W6Mo in #12 by EAM (force field) → G_Hill 154.0 GPa, Young's modulus (Voigt–Reuss–Hill average) 394.9 GPa, Voigt-Reuss-Hill Poisson ratio ν_VRH 0.282, polycrystalline longitudinal sound velocity 5.322 km/s, v_t (polycrystal) 2.930 km/s, Debye temperature Θ_D from the average sound velocity 387.0 K
WSi2C3 in #119, (100)-oriented surface, 4.7 Å film by GGA-PBEsol → specific surface energy 2.03 J/m²
ScPd2Sn in #194, (10-10)-oriented surface, 11.6 Å film by GGA-PBEsol (remark: doubtful) → density of states within about 0.2 eV of the Fermi energy 0.531 states/eV per atom
LaAg9Zn3 in #2, neutral Zn self-interstitial, 26-atom cell, from the pure elements by vdW-DF-cx (remark: doubtful: it includes the strain energy of another functional's geometry) → energy of formation 1.26 eV
TiNbMo2 in Fm-3m, (110) surface, 8.9 Å film by MS-PBEl → WF 4.39 eV
ordered inverse spinel Zn2TiO4 by GW (G₀W₀@r2SCAN) → calculated maximum bandgap in the neighbourhood of the Fermi energy 4.630 eV, calculated E_gap (HOMO-LUMO) 4.630 eV; vs experiment: Zn2TiO4 (cubic inverse spinel, Fd-3m): optical gap 3.56 eV (direct Tauc plot, phase assigned within multiphase powder, diffuse reflectance Tauc plot)
CdGaSbSe in #160, substitutional S on the Sb site, 1 in 13 by r2SCAN+rVV10+SOC (remark: doubtful: it includes the strain energy of another functional's geometry) → ΔE_sub -0.13 eV
CoPdNi3 in Cm, (010) surface, 7.6 Å film by HSE (remark: doubtful: the cells may be in different spin or electronic states, so their differences needn't come from the stated change) → WF 4.13 eV